DFT results

Formula & Symmetry & Theory & Bulk modulus [GPa] \\
\hline
Al$_{2}$RhNb & P4/mmm, tetragonal & DFT (PBEsol) & 177 \\
SnInMn & Pmmm, orthorhombic & DFT (PBEsol) & 70 \\
In$_{4}$Pt$_{4}$Cd$_{3}$Mg & P$\bar{4}$3m, cubic & DFT (PBEsol) & 99 \\
Zn$_{4}$CdSe$_{4}$Te & Imm2, orthorhombic & PET-MAD-S 1.6 (machine-learned potential) & 55 \\